Simulation summary

| formula | space group | case | method | remark | result |
|---|---|---|---|---|---|
| Ti6Ru7Al16 | Fm-3m | (100) surface, ending in Ti4Ru3 over 4 Al and, on the other side, ending in 4 Al over 4 Al and Ti | r2SCAN | - | mean surface energy γ 2.08 J m⁻²; average tensile surface stress (τ11 + τ22)/2 1.7 N/m |
| AgIn2SbTe2 | Cmc21, #36 | hydrogen interstitial defect | r²SCAN+rVV10 with HSE06 band edges | further charges may be stable | transition level (+/−) above Ev 0.45 eV; transition level (+/−) below Ec 0.02 eV |
| FeSO4 (ferrous sulphate) | Pnma, #62 | (0 1 1)-oriented surface, top layer half a layer of FeO2, then O, from the bulk band edges | r²SCAN+U | - | valence band maximum below the vacuum level 7.16 eV |
| TmNiBi | F-43m | (100) surface, ending in Ni over TmBi and, on the other side, ending in TmBi over Ni | r2SCAN | - | mean surface energy γ 1.29 J m⁻²; average tensile surface stress (τ11 + τ22)/2 0.1 N/m |